First-principles data

tetragonal Sc2Cu2In (P4/mbm, no. 127) by BEEF-vdW (remark: doubtful: it includes the strain energy of another functional's geometry) -> formation enthalpy -0.35 eV/atom